First-principles data

[HSE06] HfZrTi2C2N2 in C2/m (remark: doubtful: it includes the strain energy of another functional's geometry): mixing enthalpy with respect to R-3m HfTi3C2N2 and R-3m HfZr3C2N2 = 44.45 meV per atom